DFT results

When CsSnBiI5Br (space group Cc) is calculated with DFT-HSE06, the calculated bandgap energy is 2.72 eV.